| compound | space group | system | functional | remark | result |
|---|---|---|---|---|---|
| cubic KCsSiH6 | F-43m | indium substituting for silicon, on 1 of 8 sublattice sites | MACE-MPA-0 (machine-learned potential) | - | substitution energy 1.86 eV |
| Zr2PtPdCu2In2 | P-4m2 | neutral Zr-on-Pt antisite, 32-atom cell, from the pure elements | HSE06 | doubtful: it includes the strain energy of another functional's geometry | energy of formation 4.21 eV |